FeLuNSe [No. 123] was studied in LDA+U (remark: not the ground state), where its magnetization M equals 0.96 μB/atom.
AgVS2 [R3m] (on the lattice of NaVS2) was studied in SCAN, where its magnetization M equals 0.50 μB/atom.
PdCu$_{3}$Co$_{4}$ [No. 187] was studied in DFT-PBEsol, where its magnetization M equals 0.88 μB/atom.
BaYMn4P4 [P4/mmm] (at 1.5 GPa) was studied in DFT-HSE06, where its magnetization M equals 1.70 μB/atom.